Task: estimate the MACE-MPA-0+D3(BJ) (machine-learned potential) result for GaSF (P3m1) (at 0.5 GPa).
Answer: atomic volume 20.1 Å³/atom

Q: What does DFT-PBEsol give for ScInO3 (#148)?
A: The stiffness matrix element C13 is 77.13 GPa, the stiffness matrix element C33 is 189.3 GPa, the stiffness matrix element C44 is 47.29 GPa, the Poisson's ratio (Voigt–Reuss–Hill average) is 0.306, the aggregate compressional wave velocity VP is 6.487 km s⁻¹ and the polycrystalline shear wave velocity is 3.432 km s⁻¹.